Simulation summary

[r2SCAN meta-GGA] Mg3Au2Zn (space group P4/mmm): unit-cell edge length a = 3.306 Å, lattice parameter c = 9.580 Å, D_calc = 8.439 g cm⁻³, average nearest-neighbor distance ⟨dNN⟩ = 2.815 Å
[r2SCAN meta-GGA] MgN4Sc2Si (space group I-42m): unit-cell edge length a = 4.741 Å, lattice parameter c = 8.949 Å, D_calc = 3.274 g cm⁻³, average nearest-neighbor distance ⟨dNN⟩ = 1.898 Å
[r2SCAN meta-GGA] ordered Si0.5Sn0.5 (space group Imm2): unit-cell edge length a = 4.249 Å, b = 7.355 Å, lattice parameter c = 7.322 Å, D_calc = 4.261 g cm⁻³, average nearest-neighbor distance ⟨dNN⟩ = 2.482 Å, shortest bond length from Si to its first coordination sphere = 2.371 Å
[rVV10] SSe5Zr3 (space group P3m1): unit-cell edge length a = 3.802 Å, lattice parameter c = 18.36 Å, D_calc = 5.062 g cm⁻³, average nearest-neighbor distance ⟨dNN⟩ = 2.694 Å
[HSE06 hybrid DFT] LaMgNO (space group Pmc2_1): unit-cell edge length a = 3.965 Å, b = 6.080 Å, lattice parameter c = 5.423 Å, D_calc = 4.908 g cm⁻³, average nearest-neighbor distance ⟨dNN⟩ = 2.123 Å
[r2SCAN meta-GGA] magnesium pyrovanadate (Mg2V2O7) (space group C2/m), -1.5% biaxial strain in the (100) plane: unit-cell edge length a = 6.489 Å, b = 8.481 Å, lattice parameter c = 4.866 Å, D_calc = 3.331 g cm⁻³, average nearest-neighbor distance ⟨dNN⟩ = 1.767 Å, shortest bond length from Mg to its first coordination sphere = 2.050 Å [experimental value: unstrained Mg2V2O7 (phase not stated): density 3.1 g/cm³ (298 K)]
[r2SCAN meta-GGA] AgBS2 (space group I-42d), -1% biaxial strain in the (001) plane: unit-cell edge length a = 5.436 Å, lattice parameter c = 8.673 Å, D_calc = 4.737 g cm⁻³, average nearest-neighbor distance ⟨dNN⟩ = 2.093 Å, shortest bond length from B to its first coordination sphere = 1.947 Å, longest B bond length in the first coordination shell = 1.947 Å
[r2SCAN meta-GGA] tantalum titanium niobium silicide (TaTiNb4Si4) (space group P4/m): unit-cell edge length a = 6.686 Å, lattice parameter c = 3.501 Å, D_calc = 7.563 g cm⁻³, average nearest-neighbor distance ⟨dNN⟩ = 2.521 Å, average distance from Nb to its 6 nearest neighbors = 2.645 Å
[r2SCAN meta-GGA] dihafnium nitride (Hf2N) (space group P-3m1): unit-cell edge length a = 3.225 Å, lattice parameter c = 5.162 Å, D_calc = 13.25 g cm⁻³, average nearest-neighbor distance ⟨dNN⟩ = 2.259 Å, minimum pair distance r_min around Hf sites = 2.259 Å
[r2SCAN meta-GGA] Cu3TaS2Te2 (space group Cmm2), at 6 GPa: unit-cell edge length a = 7.774 Å, b = 7.888 Å, lattice parameter c = 5.456 Å, D_calc = 6.858 g cm⁻³, average nearest-neighbor distance ⟨dNN⟩ = 2.354 Å, shortest bond length from S to its first coordination sphere = 2.293 Å
[r2SCAN meta-GGA] hexagonal diamond tin (space group P6_3/mmc): unit-cell edge length a = 4.628 Å, lattice parameter c = 7.625 Å, D_calc = 5.575 g cm⁻³, average nearest-neighbor distance ⟨dNN⟩ = 2.839 Å, average distance from Sn to its 4 nearest neighbors = 2.842 Å [experimental value: Sn (phase not stated): density 7.3 g/cm³ (293 K, higher of two allotrope values)]
[r2SCAN meta-GGA] TiVMo2O6 (space group R3) (remark: doubtful): unit-cell edge length a = 5.022 Å, lattice parameter c = 14.74 Å, D_calc = 5.983 g cm⁻³, average nearest-neighbor distance ⟨dNN⟩ = 2.018 Å, shortest bond length from O to its first coordination sphere = 1.966 Å, longest O bond length in the first coordination shell = 2.109 Å
[r2SCAN meta-GGA] HfTa2Ge2Si4 (space group C222): unit-cell edge length a = 4.893 Å, b = 8.444 Å, lattice parameter c = 6.710 Å, D_calc = 9.560 g cm⁻³, average nearest-neighbor distance ⟨dNN⟩ = 2.591 Å
[r2SCAN meta-GGA] nickel tungsten boride (NiW3B4) (space group Cm): unit-cell edge length a = 6.491 Å, b = 6.030 Å, lattice parameter c = 4.328 Å, D_calc = 13.58 g cm⁻³, average nearest-neighbor distance ⟨dNN⟩ = 2.033 Å, cell angle beta (conventional cell) = 109.3 degrees
[r2SCAN meta-GGA] ordered Mg0.75Zn0.25O (space group Cmmm), +3.6% biaxial strain in the (001) plane: unit-cell edge length a = 6.173 Å, b = 8.734 Å, lattice parameter c = 2.936 Å, D_calc = 4.244 g cm⁻³, average nearest-neighbor distance ⟨dNN⟩ = 2.125 Å, shortest bond length from Mg to its first coordination sphere = 2.110 Å
[HSE06 hybrid DFT] barium lanthanum niobium oxide (Ba2LaNbO6) (space group I4/m): unit-cell edge length a = 6.062 Å, lattice parameter c = 8.729 Å, D_calc = 6.239 g cm⁻³, average nearest-neighbor distance ⟨dNN⟩ = 2.187 Å, shortest bond length from La to its first coordination sphere = 2.368 Å, longest La bond length in the first coordination shell = 2.386 Å